Simulation summary

ωB97M-V/C-PCM//B3LYP-D4 with no outer waters run on [Zn(NH2OH)(H2O)5]^2+ + NH2OH <=> [Zn(NH2OH)2(H2O)4]^2+ + H2O (aqueous), ligand, in any protonation state: hydroxylamine (remark: the same calculation in ωB97M-V/SMD missed its lab check; a structure keeps a stray imaginary mode) finished: log₁₀ K_bind (25 °C) = 1.3
ωB97M-V/C-PCM//B3LYP-D4 with no outer waters run on reaction [Au(H2O)4]³⁺ + Cl⁻ ⇌ [AuCl(H2O)3]²⁺ + H2O in aqueous solution (remark: the same calculation in ωB97M-V/SMD missed its lab check) finished: log₁₀ K_bind (25 °C) = 34.9
r²SCAN-D4/SMD//B3LYP-D4 with 12 explicit outer waters run on ligand exchange in water ([Fe(CN)2(H2O)4]⁺ + CN⁻ ⇄ [Fe(CN)3(H2O)3] + H2O), ligand, in any protonation state: cyanide (remark: the same calculation in ωB97M-V/SMD missed its lab check; the method's mean absolute error on like measurements is 1.9 log units) finished: log₁₀ K_bind (25 °C) = 16.8
PBE0-D3(BJ)/SMD//B3LYP-D4 with 12 explicit outer waters run on aqueous complexation reaction [Ce(H2O)8]³⁺ + H2PO4⁻ = [Ce(H2PO4)(H2O)7]²⁺ + H2O, ligand, in any protonation state: phosphate (remark: the same calculation in ωB97M-V/SMD missed its lab check; the method's mean absolute error on like measurements is 2.2 log units) finished: log₁₀ K_bind (25 °C) = 2.3
r²SCAN-D4/SMD//B3LYP-D4 with 12 explicit outer waters run on aqueous-phase ligand exchange equilibrium [Co(H2O)6]³⁺ + C3H4N2 ⇄ [Co(C3H4N2)(H2O)5]³⁺ + H2O, ligand, in any protonation state: pyrazole (remark: the same calculation in ωB97M-V/SMD missed its lab check; the method's mean absolute error on like measurements is 1.9 log units) finished: log₁₀ K_bind (25 °C) = 6.2
PBE0-D3(BJ)/SMD//B3LYP-D4 with no outer waters run on aqueous equilibrium [Ag(CN)3]²⁻ + CN⁻ ⇌ [Ag(CN)4]³⁻, ligand, in any protonation state: cyanide (remark: the same calculation in ωB97M-V/SMD missed its lab check; the method's mean absolute error on like measurements is 8.8 log units) finished: log₁₀ K_bind (25 °C) = -2.0
PBE0-D3(BJ)/SMD//B3LYP-D4 with 12 explicit outer waters run on [Fe(C6H4O2)(H2O)4]⁺(aq) + C6H4O2²⁻(aq) ⇌ [Fe(C6H4O2)2(H2O)2]⁻(aq) + 2 H2O, ligand, in any protonation state: catecholate (remark: the same calculation in ωB97M-V/SMD missed its lab check; the method's mean absolute error on like measurements is 2.2 log units; a ligand is largely a radical, so the oxidation state is only formal) finished: log₁₀ K_bind (25 °C) = 18.0
r²SCAN-D4/SMD//B3LYP-D4 with 12 explicit outer waters run on the aqueous equilibrium [SnF2(H2O)4]²⁺ + F⁻ ⇌ [SnF3(H2O)3]⁺ + H2O (remark: the same calculation in ωB97M-V/SMD missed its lab check; the method's mean absolute error on like measurements is 1.9 log units) finished: log₁₀ K_bind (25 °C) = 3.5
PBE0-D3(BJ)/SMD//B3LYP-D4 with 12 explicit outer waters run on [Pt(NH3)3(H2O)]^2+ + NH3 <=> [Pt(NH3)4]^2+ + H2O (aqueous) (remark: the same calculation in ωB97M-V/SMD missed its lab check; the method's mean absolute error on like measurements is 2.2 log units) finished: log₁₀ K_bind (25 °C) = 10.6
DLPNO-CCSD(T)/CBS//B3LYP-D4 plus ωB97M-V/SMD solvation with no outer waters run on ligand exchange in water ([Cu(H2O)4]⁺ + NCS⁻ ⇄ [Cu(NCS)(H2O)3] + H2O), ligand, in any protonation state: thiocyanate (remark: the same calculation in ωB97M-V/SMD missed its lab check; the method's mean absolute error on like measurements is 9.5 log units) finished: log₁₀ K_bind (25 °C) = 9.0
PBE0-D3(BJ)/SMD//B3LYP-D4 with no outer waters run on [Fe(H2O)6]^2+ + C3H4N2 <=> [Fe(C3H4N2)(H2O)5]^2+ + H2O (aqueous), ligand, in any protonation state: pyrazole (remark: the same calculation in ωB97M-V/SMD missed its lab check; the method's mean absolute error on like measurements is 8.8 log units) finished: log₁₀ K_bind (25 °C) = 2.2
PBE0-D3(BJ)/SMD//B3LYP-D4 with 12 explicit outer waters run on aqueous complexation reaction [Ru(H2O)6]³⁺ + C3H3N2⁻ = [Ru(C3H4N2)(OH)(H2O)4]²⁺ + H2O, ligand, in any protonation state: pyrazole (remark: the same calculation in ωB97M-V/SMD missed its lab check; the method's mean absolute error on like measurements is 2.2 log units) finished: log₁₀ K_bind (25 °C) = 18.7
PBE0-D3(BJ)/SMD//B3LYP-D4 with no outer waters run on aqueous equilibrium [Ag(NH3)3]⁺ + NH3 ⇌ [Ag(NH3)4]⁺ (remark: the same calculation in ωB97M-V/SMD missed its lab check; the method's mean absolute error on like measurements is 8.8 log units) finished: log₁₀ K_bind (25 °C) = -1.6
DLPNO-CCSD(T)/CBS//B3LYP-D4 plus ωB97M-V/SMD solvation with no outer waters run on the aqueous equilibrium [Ru(H2O)6]²⁺ + C3H2O4²⁻ ⇌ [Ru(C3H2O4)(H2O)4] + 2 H2O, ligand, in any protonation state: malonate (remark: the same calculation in ωB97M-V/SMD missed its lab check; the method's mean absolute error on like measurements is 9.5 log units) finished: log₁₀ K_bind (25 °C) = 17.3
ωB97M-V/SMD//B3LYP-D4 with no outer waters run on aqueous complexation reaction [Ru(H2O)6]³⁺ + C4H4NO2⁻ = [Ru(C4H4NO2)(H2O)5]²⁺ + H2O, ligand, in any protonation state: succinimidate (remark: this method missed its lab check; the method's mean absolute error on like measurements is 8.1 log units) finished: log₁₀ K_bind (25 °C) = 23.0, ΔrG° at 25 °C = -131.5 kJ/mol
ωB97M-V/C-PCM//B3LYP-D4 with no outer waters run on aqueous-phase ligand exchange equilibrium [Co(H2O)6]³⁺ + NH3 ⇄ [Co(NH3)(H2O)5]³⁺ + H2O (remark: the same calculation in ωB97M-V/SMD missed its lab check) finished: log₁₀ K_bind (25 °C) = 13.9
PBE0-D3(BJ)/SMD//B3LYP-D4 with no outer waters run on the aqueous equilibrium [RhCl4(H2O)2]⁻ + Cl⁻ ⇌ [RhCl5(H2O)]²⁻ + H2O (remark: the same calculation in ωB97M-V/SMD missed its lab check; the method's mean absolute error on like measurements is 8.8 log units) finished: log₁₀ K_bind (25 °C) = 3.3
r²SCAN-D4/SMD//B3LYP-D4 with 12 explicit outer waters run on ligand substitution in water (C7H3NO4²⁻ + [Al(H2O)6]³⁺ ⇌ [Al(C7H3NO4)(H2O)3]⁺ + 3 H2O), ligand, in any protonation state: dipicolinate (remark: the same calculation in ωB97M-V/SMD missed its lab check; the method's mean absolute error on like measurements is 1.9 log units; a structure keeps a stray imaginary mode) finished: log₁₀ K_bind (25 °C) = 12.3
r²SCAN-D4/SMD//B3LYP-D4 with 12 explicit outer waters run on the aqueous equilibrium [Fe(H2O)6]³⁺ + C3H3NS ⇌ [Fe(C3H3NS)(H2O)5]³⁺ + H2O, ligand, in any protonation state: thiazole (remark: the same calculation in ωB97M-V/SMD missed its lab check; the method's mean absolute error on like measurements is 1.9 log units) finished: log₁₀ K_bind (25 °C) = 1.3
r²SCAN-D4/SMD//B3LYP-D4 with 12 explicit outer waters run on [Fe(NH3)4(H2O)2]^2+ + NH3 <=> [Fe(NH3)5(H2O)]^2+ + H2O (aqueous) (remark: the same calculation in ωB97M-V/SMD missed its lab check; the method's mean absolute error on like measurements is 1.9 log units; a species may have a lower form) finished: log₁₀ K_bind (25 °C) = -0.3
ωB97M-V/SMD//B3LYP-D4 with no outer waters run on ligand exchange in water ([Cu(H2O)4]⁺ + H2NSO3⁻ ⇄ [Cu(H2NSO3)(H2O)3] + H2O), ligand, in any protonation state: sulfamate (remark: this method missed its lab check; the method's mean absolute error on like measurements is 8.1 log units) finished: log₁₀ K_bind (25 °C) = 3.0, ΔrG° at 25 °C = -17.4 kJ/mol
r²SCAN-D4/SMD//B3LYP-D4 with no outer waters run on ligand-exchange equilibrium [Ca(H2O)9]²⁺ + NH2OH ⇌ [Ca(NH2OH)(H2O)7]²⁺ + 2 H2O in water, ligand, in any protonation state: hydroxylamine (remark: the same calculation in ωB97M-V/SMD missed its lab check; the method's mean absolute error on like measurements is 8.8 log units) finished: log₁₀ K_bind (25 °C) = 1.5
LC-ωPBE-D3(BJ)/SMD//B3LYP-D4 with no outer waters run on reaction [Mo(H2O)6]³⁺ + Cl⁻ ⇌ [MoCl(H2O)5]²⁺ + H2O in aqueous solution (remark: the same calculation in ωB97M-V/SMD missed its lab check; the method's mean absolute error on like measurements is 8.8 log units) finished: log₁₀ K_bind (25 °C) = 12.0
r²SCAN-D4/SMD//B3LYP-D4 with 12 explicit outer waters run on aqueous complexation reaction [La(H2O)9]³⁺ + C2H3O2⁻ = [La(C2H3O2)(H2O)8]²⁺ + H2O, ligand, in any protonation state: acetate (remark: the same calculation in ωB97M-V/SMD missed its lab check; the method's mean absolute error on like measurements is 1.9 log units) finished: log₁₀ K_bind (25 °C) = 1.8